DFT results

Calculations on V_Y^{0} in YMn2Ge2 (No. 139) (25-atom simulation cell) with HISS yield a near-Fermi-level density of states (DOS, window half-width ≈ 0.4 eV) of 0.236 states/eV per atom, a spin polarization near the Fermi level of -17.57 %, a total spin magnetic moment of the cell of 40.96 μ_B and a highest spin moment of any atom of 4.233 μ_B.
Calculations on Zn_Cu (next to 4 Cu, 4 Mg and 4 Pd) in Mg2Pd3Cu3 (No. 47) (substituted fraction x = 1/12) with r²SCAN yield an energy of substitution of -0.3 eV.
Calculations on a neutral Al-on-In antisite (site 1 of 2) in In2GaAl3P6 (C2) (36-atom cell, from the pure elements) with r²SCAN yield a formation enthalpy of -0.8 eV.
Calculations on Sc_V in 2H-vanadium disulfide (substituted fraction x = 1/8) with rev-vdW-DF2 yield a near-Fermi-level density of states (DOS, window half-width ≈ 0.4 eV) of 0.595 states/eV per atom, a spin polarization near the Fermi level of -10.76 %, a total spin magnetic moment of the cell of 3.014 μ_B and a highest spin moment of any atom of 0.713 μ_B.
Calculations on LaCoGe2Si (No. 42) with MACE-MPA-0 (machine-learned potential) yield a volume per atom of 18 A^3/atom.
With GGA-PBEsol, we obtain for Au_Mo in A15 Mo3Sn (No. 223) (substituted fraction x = 1/24) a near-Fermi-level density of states (DOS, window half-width ≈ 0.4 eV) of 0.623 states/eV per atom.
With HSE12, we obtain for P substituting for Ru in layered perovskite Sr2RuO4 (I4/mmm) (1 in 5) (remark: doubtful: the average over energy may be far from the value at the Fermi level itself, and can even change the other way) a near-Fermi-level density of states (DOS, window half-width ≈ 0.4 eV) of 0.110 states/eV per atom.
With MS-PBEl, we obtain for SnMoTe4 (No. 187) (remark: doubtful) a near-Fermi-level density of states (DOS, window half-width ≈ 0.4 eV) of 0.369 states/eV per atom.
With r²SCAN+D3(BJ), we obtain for an isolated sheet of Hf2ZrTaSe8 (No. 6) (1-layer) an enthalpy of formation of -1.3 eV atom⁻¹.
With r²SCAN, we obtain for Hg_Ga in HfTi2Ga2 (No. 127) (x_Hg = 12.5%) (remark: doubtful: the cells may differ in a second way, such as a distortion that only some of them made, so their differences needn't come from the stated change) an a-axis length of 7.296 Å, a lattice constant c of 3.264 Å, an average nearest-neighbor distance at the 11-coordinate dopant site of 2.907 Å and a relative change in volume per atom of 1.726 %.
Calculations on the (1 1 0) Mg5Rh4In surface (No. 123) (t_film = 8.8 Å) with HSE yield a calculated energy gap of 0.0 eV.
With vdW-DF-cx, we obtain for the (1 1 0) V3Ir surface (No. 225) (t_film = 10.5 Å) (remark: doubtful: it includes the strain energy of another functional's geometry) a γ_surf of 3.2 J/m2.
Calculations on Cd4HfSn3O12 (No. 2) with r²SCAN yield a density ρ of 7.971 g/cm^3, a mean nearest-neighbour distance of 2.105 Å, an a-axis length of 5.492 Å, a length of lattice vector b of 5.627 Å, a lattice constant c of 7.929 Å and a mean Sn–neighbor distance (6 nearest neighbors) of 2.072 Å.
With SCAN+rVV10, we obtain for the (100) surface of Fr4RbBr5 (Immm) (5.1 Å film) an ionization energy of 5.7 eV.
With r²SCAN+SOC, we obtain for La4Sc (I4/mmm) a near-Fermi-level density of states (DOS, window half-width ≈ 0.2 eV) of 1.409 states/eV per atom.
Calculations on the (0 0 1) V4AgTe8 surface (No. 216) (t_film = 16.3 Å) with DFT-LDA yield a near-Fermi-level density of states (DOS, window half-width ≈ 0.2 eV) of 0.637 states/eV per atom, a spin polarization near the Fermi level of 47.22 % and a highest spin moment of any atom of 1.577 μ_B.
Calculations on Nb_Ge in stannite copper zinc germanium sulfide (substituted fraction x = 1/5) with PBEsol+DMFT yield a largest long-lived d-shell local moment in the paramagnetic state of 0.932 μ_B and a largest instantaneous d-shell magnetic moment of 1.764 μ_B.
Calculations on Pd_Sb^{0} (4-fold site) in UPdSb2 (No. 129) (32-atom simulation cell) with GGA-PBEsol yield an avg. 1NN radial relaxation around the defect (+ outward, − inward) of -0.240 Å and a displacement d_max of the most displaced host atom of 0.240 Å.
With HSE, we obtain for Sb_P in H6PNO4 (No. 122) (substituted fraction x = 1/4) a calculated widest DOS gap near the Fermi level EF of 5.463 eV and a calculated energy gap between occupied and unoccupied states of 5.463 eV. Experimentally, undoped H6PNO4 (I-42d) has an optical gap of 6.8 eV (approximate one-photon absorption edge).
With HSE, we obtain for Sn_Al in ScAl2Si (No. 123) (substituted fraction x = 1/16) a near-Fermi-level density of states (DOS, window half-width ≈ 0.4 eV) of 0.330 states/eV per atom.
With HSE, we obtain for H2MnP2O7 (No. 15) a calculated widest DOS gap near the Fermi level EF of 5.634 eV, a calculated energy gap between occupied and unoccupied states of 5.634 eV and a highest spin moment of any atom of 4.409 μ_B.
Calculations on a neutral Sb-on-Si antisite in Y6Si2SbTe3 (P-1) (36-atom cell) with HSE yield a near-Fermi-level density of states (DOS, window half-width ≈ 0.4 eV) of 0.235 states/eV per atom.
With r²SCAN, we obtain for Au6AgIn3 (No. 11) a lowest optical phonon frequency at Γ (imaginary shown as negative) of 18.96 cm⁻¹.
With r²SCAN, we obtain for In2Au2Sn (No. 164) a volume per atom of 24 A^3/atom.